First-principles data

According to r²SCAN+rVV10, the band of the C-C stretch of CH bonded to two C and Hf (mixed with the bend of CH bonded to two C and Hf; C-C stretch of CH3 bonded to C; the highest in wavenumber of 3 such; 2 modes per cell) at the reacting site after the step O-H* + Hf(MeCp)2Me(OMe) → O-Hf(MeCp)2Me* + MeOH on hydroxylated α-cristobalite SiO₂(101) (single silanols, 4.9 OH/nm²) (cell area 1.6 nm²) (remark: such values missed their lab check in r2SCAN+rVV10; the product may have lower forms) has a mean harmonic wavenumber weighted by IR intensity of 1520 1/cm and a harmonic frequency ω of the deuterated analog (D for H) of 1476 1/cm.